Task: estimate the DFT-r2SCAN result for CuNSr2 in Cmcm, No. 63.
Answer: enthalpy of formation -0.35 eV/atom

Q: What does r2SCAN+rVV10 give for Ag2Cl6K2Mg in R-3m, No. 166?
A: The enthalpy of formation is -1.58 eV/atom.

Q: What does r2SCAN+U give for F6NaPuTl in P-31c, No. 163?
A: The enthalpy of formation is -3.22 eV/atom.

Task: estimate the r2SCAN+rVV10 result for CsK2GaBi2 in Ibam.
Answer: enthalpy of formation -0.43 eV/atom

Task: estimate the DFT-r2SCAN result for Au3Y in Pm-3n, No. 223.
Answer: enthalpy of formation -0.74 eV/atom

Task: estimate the DFT-r2SCAN result for Cs2O11Sb4 in C2/m, No. 12.
Answer: enthalpy of formation -1.69 eV/atom

Task: estimate the DFT-r2SCAN result for Co3Ta in R-3m, No. 166.
Answer: enthalpy of formation -0.08 eV/atom

Task: estimate the DFT-r2SCAN result for AuInPdPt in F-43m, No. 216.
Answer: enthalpy of formation -0.38 eV/atom

Task: estimate the DFT-r2SCAN result for Al4CoPr in Pmma, No. 51.
Answer: enthalpy of formation -0.50 eV/atom

Q: What does r2SCAN+rVV10 give for C8H6N2 in P212121, No. 19?
A: The enthalpy of formation is 0.05 eV/atom.

Q: What does DFT-r2SCAN give for B4InIr4 in P42/n, No. 86?
A: The enthalpy of formation is -0.20 eV/atom.

Task: estimate the DFT-r2SCAN result for PrP3O9·3H2O in P-6, No. 174.
Answer: enthalpy of formation -2.03 eV/atom

Task: estimate the DFT-r2SCAN result for Ca2O6RuSn in P21/c, No. 14.
Answer: enthalpy of formation -2.25 eV/atom

Task: estimate the r2SCAN+U result for NiO7P2Zn in P21/c, No. 14.
Answer: enthalpy of formation -2.19 eV/atom

Q: What does r2SCAN+rVV10 give for CuPd2F6 in C2/c?
A: The enthalpy of formation is -1.41 eV/atom.

Q: What does DFT-r2SCAN give for BaCaO48P12Zr8 in P-1, No. 2?
A: The enthalpy of formation is -3.02 eV/atom.